* W₃Ti₃Si₄ (Amm2): r2SCAN formation enthalpy -0.5 eV atom⁻¹
* Ni₃Fe (I4/mmm): HSE06 formation enthalpy -0.2 eV atom⁻¹
* TaHfVC₃ (P3̄m1): LDA (remark: doubtful: it includes the strain energy of another functional's geometry) formation enthalpy -0.7 eV atom⁻¹
* MgSrSe₄ (I222): PBEsol formation enthalpy -1.0 eV atom⁻¹